| formula | system | theory | remark | Ga 1s binding energy shift in the initial-state approximation, relative to the Ga mean in the pristine film [eV] | initial-state Ga 1s core-level binding energy shift relative to the same atom in the defect-free structure [eV] |
|---|---|---|---|---|---|
| amorphous InGaZnO4 with a low mass density of 5.24 g cm⁻³ | Ga atom (bonded to 4 O; 2.70 Å from the defect) at an O vacancy holding two H (charge 0; as two H on metals; the missing O was bonded to 2 Ga and 2 Zn; nearest metals Ga at 1.8 Å, Zn at 2.1 Å, Ga at 2.7 Å, Zn at 2.7 Å and Zn at 3.6 Å) | r2SCAN | not checked against measurements; a learned potential made the glass; includes a lasting rearrangement of the glass; with the core hole its sign may differ | -0.30 | -0.43 |
| amorphous Ga2O3 (a-Ga2O3) | Ga atom (bonded to 4 O; 3.97 Å from the defect) at interstitial H (charge -1; as a hydroxyl; nearest metals Ga at 2.6 Å, Ga at 2.6 Å, Ga at 2.8 Å, Ga at 2.9 Å and Ga at 3.1 Å) | r2SCAN | not checked against measurements; a learned potential made the glass; metals trap two of the electrons, and in HSE06 such forms are almost never as stable as charge +1; includes a lasting rearrangement of the glass; without the cell's charged background, about 0.2 eV higher per unit of positive charge; with the core hole its sign may differ | -0.07 | 0.03 |
| amorphous In-Ga-Zn oxide (In:Ga:Zn = 1:3:2) | Ga atom (bonded to 4 O; 3.19 Å from the defect) at an O vacancy (charge 0; the missing O was bonded to 1 In and 3 Ga; nearest metals Ga at 1.4 Å, Ga at 1.5 Å, Ga at 2.4 Å, In at 2.4 Å and Ga at 3.2 Å) | r2SCAN | not checked against measurements; a learned potential made the glass; with the core hole its sign may differ | 0.35 | 0.03 |